First-principles data

At the RPBE on rescaled r2SCAN geometries level, a free-standing wire, 1.21 nm across and running along [110], of cubic Al1 Os1 (space group #221) (wire stoichiometry Al<sub>18</sub>Os<sub>18</sub>, 36 atoms in the 1D unit cell) (remark: not checked against measurements) shows an E − E<sub>bulk</sub> per atom at 0 K of 0.726 eV/atom and an excess energy normalized by the nominal surface area at 0 K of 2.55 J/m^2. According to PBEsol on rescaled r2SCAN geometries, a free-standing 0.64 nm diameter [2-1-10] nanowire of Re (space group P63/mmc) (6 atoms per repeat) (remark: not checked against measurements) has an E − E<sub>bulk</sub> per atom at 0 K of 2.160 eV/atom and an excess energy normalized by the nominal surface area at 0 K of 3.78 J/m^2.